Simulation summary

Compound & Symmetry & Theory & DOS within ~0.4 eV of E$_F$ [states/eV per atom] & Spin polarisation of the electronic states near the Fermi level [%] & max. atomic spin moment m$_s$ [μ_B] \\
\hline
RuIrCo & I4mm & LDA & 1.350 & -1.29 & 0.590 \\